Simulation summary

Sr2PdTiO6 in I4/m, no. 87 by hybrid DFT (HSE06) => theoretical direct gap Eg^dir 2.33 eV, theoretical band-gap energy (incl. SOC) 2.27 eV
Au4ZnSn in P2/m by DFT (r2SCAN) => average QTAIM charge of Au -0.37 e, average QTAIM charge of Zn 0.68 e, average QTAIM charge of Sn 0.81 e
Mg3In2Ga2 in P-1, no. 2 by DFT (r2SCAN) => Im ε_inter at ħω = 0.5 eV 113, Im ε_inter at ħω = 0.75 eV 87, Im ε_inter at ħω = 1 eV 69, Im ε_inter at ħω = 1.25 eV 56, Im ε_inter at ħω = 1.5 eV 48, Im ε_inter at ħω = 2 eV 28
SrZnOS in Pca2_1, no. 29 by DFT (r2SCAN) => average QTAIM charge of Sr 1.54 e, average QTAIM charge of Zn 1.19 e, average QTAIM charge of O -1.32 e, average QTAIM charge of S -1.41 e